Simulation summary

Calculations on KPN2 (I-42d) with r²SCAN yield a hole mass (in the ab plane) of 1.2 m_e and a hole mass (along c) of 0.89 m_e.
Calculations on tetragonal CaCoNiB2 (I-4m2) with r²SCAN yield a unscreened plasma energy of free electrons of 4.11 eV, a least unscreened plasma energy over polarisations of 3.80 eV, a lowest plasmon of 11.99 eV, a plasmonic quality −ε1/ε2 at 633 nm of 0.10, a sunlight absorbed by an opaque piece of 49 % and a daylight through a 10 nm film of 34 %.
With r2SCAN+rVV10, we obtain for monoclinic La4Bi2N2Se (C2/m) a nearest neighbours (La–N) of 2.25 Å, a nearest neighbours (La–Se) of 3.03 Å and a nearest neighbours (Bi–Bi) of 3.11 Å.
With r²SCAN, we obtain for triclinic YPdF5 (P-1) an energy above hull of 117 meV/atom, a cohesive energy of 4.85 eV/atom and a density of 4.19 g/cm³.
Calculations on tetragonal VCrGa (I4mm) with r²SCAN yield a bulk modulus of 122 GPa.
Calculations on tetragonal Ba4AlAs4 (P4_2/nmc) with r2SCAN+rVV10 yield a volume of 33 Å³ per atom.
Calculations on rhombohedral Li8ThSe6 (R-3) with r²SCAN yield a hole mass (in the ab plane) of 2.1 m_e and a hole mass (along c) of 2.5 m_e.
Calculations on Zr5Fe6Al (Immm) with r²SCAN yield a net moment of 0.6 μB per atom.